DFT results

Task: estimate the DFT (r2SCAN) result for Mg₂Pd₃ (No. 123).
Answer: average net Bader charge per Mg atom 1.59 e and average net Bader charge per Pd atom -1.06 e

Q: What does DFT (r2SCAN) give for Li₂Si (No. 166)?
A: The average net Bader charge per Li atom is 0.85 e and the average net Bader charge per Si atom is -1.71 e.

Task: estimate the DFT (r2SCAN) result for Ca₂Pt₂ZnAl (No. 72).
Answer: average net Bader charge per Ca atom 1.39 e, average net Bader charge per Pt atom -2.44 e, average net Bader charge per Zn atom 0.26 e and average net Bader charge per Al atom 1.85 e

Q: What does DFT (r2SCAN) give for Chevrel-phase LaMo₆Se₈?
A: The average net Bader charge per La atom is 1.89 e, the average net Bader charge per Mo atom is 0.82 e and the average net Bader charge per Se atom is -0.85 e.

Q: What does r2SCAN+rVV10 give for NpOBr₂ (No. 8)?
A: The average net Bader charge per Np atom is 2.34 e, the average net Bader charge per O atom is -1.20 e and the average net Bader charge per Br atom is -0.57 e.

Q: What does r2SCAN+rVV10 give for ordered Hg₀.₅Cd₀.₅Te (No. 62)?
A: The average net Bader charge per Hg atom is 0.19 e, the average net Bader charge per Cd atom is 0.60 e and the average net Bader charge per Te atom is -0.39 e.

Q: What does r2SCAN+rVV10 give for Cs2PoCl6 (Fm-3m)?
A: The average net Bader charge per Cs atom is 0.88 e, the average net Bader charge per Po atom is 1.99 e and the average net Bader charge per Cl atom is -0.63 e.

Task: estimate the DFT (r2SCAN) result for CrPd₅Ag₂ (No. 139).
Answer: average net Bader charge per Cr atom 1.04 e, average net Bader charge per Pd atom -0.25 e and average net Bader charge per Ag atom 0.11 e

Task: estimate the DFT (r2SCAN) result for RhPdSn₄ (No. 123).
Answer: average net Bader charge per Rh atom -0.94 e, average net Bader charge per Pd atom -0.86 e and average net Bader charge per Sn atom 0.45 e

Task: estimate the DFT (r2SCAN) result for YSc₂MgRh₄ (No. 166).
Answer: average net Bader charge per Y atom 1.58 e, average net Bader charge per Sc atom 1.57 e, average net Bader charge per Mg atom 1.57 e and average net Bader charge per Rh atom -1.57 e

Task: estimate the DFT (r2SCAN) result for Y₂Rh₂Pd (No. 127).
Answer: average net Bader charge per Y atom 1.68 e, average net Bader charge per Rh atom -1.25 e and average net Bader charge per Pd atom -0.86 e

Task: estimate the r2SCAN+U result for K₃Mg₂CoF₉ (No. 164).
Answer: average net Bader charge per K atom 0.89 e, average net Bader charge per Mg atom 1.79 e, average net Bader charge per Co atom 1.54 e and average net Bader charge per F atom -0.87 e